DFT results

[LDA] hexagonal La₂NiSi₃ in P6̄m2, neutral hydrogen interstitial (Hᵢ), calculated in a cell of 24 atoms: density of states within about 0.4 eV of the Fermi level = 0.655 states/eV per atom
[PBE+rVV10L] orthorhombic TiAl₂N₃ in Pmmn: density of states within about 0.4 eV of the Fermi level = 0.169 states/eV per atom
[rVV10] hexagonal MoNbTe₄ in P6̄m2, iron on the molybdenum site (Fe_Mo), 1 in every 4 substituted: density of states within about 0.4 eV of the Fermi level = 0.614 states/eV per atom, spin polarisation near the Fermi level = 10.28 %, net spin moment of the cell = 1.415 μB, largest spin moment on one atom = 1.791 μB
[PBEsol] hR3-CaSi₂, neutral silicon vacancy defect (v_Si), 48-atom simulation cell, -1.2% equibiaxial strain parallel to (0001): density of states within about 0.4 eV of the Fermi level = 0.295 states/eV per atom
[PBEsol] pyrite IrO₂, aluminum on the iridium site (Al_Ir), dopant: Al, 12.5%: density of states within about 0.4 eV of the Fermi level = 0.557 states/eV per atom
[r2SCAN+D3(BJ)] tetragonal BaZn₂P₂ in I4/mmm, selenium on the phosphorus site (Se_P), 1 in every 10 substituted: density of states within about 0.4 eV of the Fermi level = 0.133 states/eV per atom
[LDA] orthorhombic Mn₂Co₂N in Cmmm, carbon on the nitrogen site (C_N), 1 in every 5 substituted: density of states within about 0.4 eV of the Fermi level = 0.835 states/eV per atom, spin polarisation near the Fermi level = 7.80 %, net spin moment of the cell = 34.16 μB, largest spin moment on one atom = 2.539 μB
[PBE] HfTi3Si8 in C222: density of states within about 0.4 eV of the Fermi level = 0.349 states/eV per atom, energy of mixing from TiSi2 and HfSi2 in the Fddd structure = 13.62 meV/atom
[PBE] monoclinic PtPdGeSi in P2₁/m, copper on the platinum site (Cu_Pt), dopant: Cu, 25%: density of states within about 0.4 eV of the Fermi level = 0.302 states/eV per atom
[AM05] AuCu3-type ScIn₃ in Pm3̄m: density of states within about 0.4 eV of the Fermi level = 0.406 states/eV per atom
[revTPSS] monoclinic Ag in C2/m, substitutional platinum (Pt_Ag), dopant: Pt, 12.5%: density of states within about 0.4 eV of the Fermi level = 0.264 states/eV per atom
[PBEsol] rhombohedral Co₃PdGeSi₃ in R3, zinc on the germanium site (Zn_Ge), 1 in every 4 substituted: density of states within about 0.4 eV of the Fermi level = 0.328 states/eV per atom
[PBEsol] HfZrTiN3 in P3m1, neutral N interstitial, under +1.5% of biaxial strain in the (0001) plane, 24-atom cell: density of states within about 0.4 eV of the Fermi level = 0.322 states/eV per atom
[PBE] hexagonal Ta₂NbN₃ in P6̄m2: density of states within about 0.4 eV of the Fermi level = 0.081 states/eV per atom
[r²SCAN] HfTi4N5 in R-3m, neutral Hf vacancy, 40-atom cell: density of states within about 0.4 eV of the Fermi level = 0.369 states/eV per atom
[PBE+D2] TiN, carbon on the nitrogen site (C_N), 1 in every 16 substituted: density of states within about 0.4 eV of the Fermi level = 0.393 states/eV per atom
[LDA] trigonal SnGeSi in P3m1: density of states within about 0.4 eV of the Fermi level = 0.067 states/eV per atom
[r²SCAN] hexagonal Ag₂Ga in P6̄2m: density of states within about 0.4 eV of the Fermi level = 0.295 states/eV per atom
[r²SCAN] A15 Mo₃Al: density of states within about 0.4 eV of the Fermi level = 0.403 states/eV per atom
[TPSS] tetragonal TaMo₅ in P4/mmm: density of states within about 0.4 eV of the Fermi level = 0.557 states/eV per atom
[r²SCAN] orthorhombic CuSe₂ in Pnnm, sulfur on the selenium site (S_Se), dopant: S, 25%: density of states within about 0.4 eV of the Fermi level = 0.453 states/eV per atom
[vdW-DF] trigonal ordered Sr₀.₂₅Ca₀.₇₅Mg₂ in P3m1, sodium on the calcium site (Na_Ca) (next to 1 Ca, 12 Mg and 3 Sr), 1 in every 9 substituted: density of states within about 0.4 eV of the Fermi level = 0.678 states/eV per atom
[r²SCAN] tetragonal NaAlGe in P4/nmm, bismuth on the germanium site (Bi_Ge), 1 in every 8 substituted: density of states within about 0.4 eV of the Fermi level = 0.126 states/eV per atom
[r2SCAN+D3(BJ)] Zr₂CSn MAX phase: density of states within about 0.4 eV of the Fermi level = 0.357 states/eV per atom
[r²SCAN] trigonal ZrReSi in P31m: density of states within about 0.4 eV of the Fermi level = 0.249 states/eV per atom
[PBE] C15b Laves phase CaMgNi₄, indium on the magnesium site (In_Mg), 1 in every 4 substituted: density of states within about 0.4 eV of the Fermi level = 0.899 states/eV per atom
[r2SCAN+rVV10] TiTaSi4 in Amm2: density of states within about 0.4 eV of the Fermi level = 0.386 states/eV per atom
[BLYP] orthorhombic CoNi₄Al₂Si₃ in Amm2: density of states within about 0.4 eV of the Fermi level = 0.388 states/eV per atom
[PBE] orthorhombic CoNiGeSi in Pmn2₁: density of states within about 0.4 eV of the Fermi level = 0.378 states/eV per atom
[PBE] orthorhombic Ba₂Sr₂BiSb in Imm2: density of states within about 0.4 eV of the Fermi level = 0.492 states/eV per atom
[PBEsol] Ge5SiC2 in P3m1, As substituting for Ge (next to 3 Ge and 1 Si), 1 in 20: density of states within about 0.4 eV of the Fermi level = 0.176 states/eV per atom
[PBEsol] Hf2VN3 in P-3m1: density of states within about 0.4 eV of the Fermi level = 0.498 states/eV per atom